Calculated properties

Crystal & Symmetry & System & Method & Remark & Result \\
\hline
BaMnO2 & Imma & - & r²SCAN & - & ρ_calc 5.67 g cm⁻³; decomposition energy (negative if stable) 86 meV/atom; E_coh 5.08 eV/atom \\
CoHfSnO6 & P42nm & - & r2SCAN+U+rVV10 & - & magnetic moment per atom 0.00 μB per atom \\
NbCu4 & P63/mmc & - & r²SCAN & - & ρ_calc 8.76 g cm⁻³; decomposition energy (negative if stable) 211 meV/atom; E_coh 4.20 eV/atom; total DOS at the Fermi energy 0.55 per eV per atom \\
MgFe3Ni4Sb4 & P-43m & u: 6.2, double counting: fixed, bands: r2scan, kelvin: 600 & r2SCAN+DMFT at 600 K with U = 6.2 eV and a fixed double counting, paramagnetic & - & energy gap from paramagnetic DMFT 0.0 eV; largest long-time local moment (z component, paramagnetic DMFT) 2.66 μ_B; largest DMFT instantaneous on-site magnetic moment (z component) 2.84 μ_B \\
Ti2Si & I4/mcm & - & r²SCAN & - & volume 15.4 Å^3/atom \\
Cs2Au2HgBi2 & C2/m & - & HSEsol & - & E_f -0.29 eV/atom \\
Ho2CuO4 & I4/mmm & - & r²SCAN & - & volume 12.0 Å^3/atom \\
MoAgAsS & R3m & - & r2SCAN+rVV10 & - & bulk modulus B 108 GPa \\
SnGe7P16 & Pm & - & r²SCAN & - & ρ_calc 3.38 g cm⁻³; E_coh 3.53 eV/atom \\
K2Sr3Si8 & P-43m & - & r²SCAN & - & magnetic moment per atom 0.00 μB per atom \\
NiAl2ZrN4 & P3m1 & - & r²SCAN & - & ρ_calc 4.84 g cm⁻³; decomposition energy (negative if stable) 135 meV/atom; E_coh 5.79 eV/atom \\
Fe8O9(OH)6 & C2 & - & HSE06+D3 & - & volume 8.9 Å^3/atom \\
Ge3MoO6 & R-3 & - & r2SCAN+U & - & largest atomic magnetic moment 1.67 μ_B; saturation magnetization 0.00 T; FM stabilisation energy against the most favourable competing order -408 meV per magnetic atom \\
TiSi2N4 & Pnma & - & r2SCAN+rVV10 & - & magnetic moment per atom 0.00 μB per atom \\
MgIn2SnP4 & I-42m & - & r2SCAN+rVV10 & - & magnetic moment per atom 0.00 μB per atom \\
Al3B8 & Immm & - & r²SCAN & - & magnetic moment per atom 0.00 μB per atom \\
Ti4CoIr & C2/m & - & r²SCAN & - & magnetic moment per atom 0.13 μB per atom \\
CsRb2As & Fm-3m & - & r²SCAN & - & volume 39.1 Å^3/atom \\
MgCo2Be8Si & P-4m2 & - & r²SCAN & - & volume 8.8 Å^3/atom \\
NaLi2TlCd4Co2S8 & P-3m1 & - & r²SCAN & - & theoretical band-gap energy 1.36 eV \\
FeNiSbAs & P21/m & - & r²SCAN & - & largest atomic magnetic moment 2.47 μ_B; saturation magnetization 0.00 T; absolute value of the spin polarization at EF 0.00 %; FM stabilisation energy against the most favourable competing order -50 meV per magnetic atom \\
La2CuAlO6 & P21/c & (112) facet & r2SCAN+U & - & ionisation energy 6.24 eV \\
Y7B3 & Cmcm & - & r²SCAN & - & theoretical band-gap energy 0.00 eV \\
Ca2HfCrC2N2 & P63/mmc & double counting: fixed, bands: r2scan, kelvin: 600 & r2SCAN+DMFT at 600 K with a fixed double counting, paramagnetic & - & energy gap from paramagnetic DMFT 0.0 eV; largest long-time local moment (z component, paramagnetic DMFT) 0.66 μ_B; largest DMFT instantaneous on-site magnetic moment (z component) 1.97 μ_B \\
MnAlSi & Fdd2 & - & r²SCAN & - & magnetic moment per atom 0.00 μB per atom \\
BaZr3O4N2 & C2/m & - & HSE & - & theoretical band-gap energy 3.67 eV \\
Ho2Mn2Fe2Si2BC & C2/m & - & r²SCAN & - & volume 13.9 Å^3/atom \\
NaTi3N4 & R-3m & - & r²SCAN & - & volume 10.3 Å^3/atom \\
MgZrAs2Se6 & P-3m1 & - & r2SCAN+rVV10 & - & theoretical minimum direct band gap 0.56 eV \\
PmUSn3 & C2/m & - & r²SCAN & 4f levels left out & theoretical band-gap energy 0.00 eV \\
Ta4Ir5As5 & I-4 & - & GGA-PBEsol & - & bulk modulus B 179 GPa \\
orthorhombic barium disilicide & Pnma & - & diffusion Monte Carlo on cohesion (with LDA's fixed nodes) & - & DMC atomization energy per atom 4.11 eV/atom \\